With HSE06 ΔSCF on r2SCAN+rVV10 geometries, we obtain for a surface Hf atom (bonded to 6 O, and to F of the adsorbate; 1.8 Å below the adsorbate-free surface's top heavy atom; one of 2 alike) beside intact adsorbed TiF4 on monoclinic HfO₂(1̄11) hydroxylated to 2.3 bridged and 2.3 terminal OH groups/nm² (at a coverage of 0.76/nm²) (remark: its lab check passed, but had no case like this; less sure for a transition metal in a compound) a Hf 4f7/2 core-level shift with respect to the substrate line of 0.22 eV.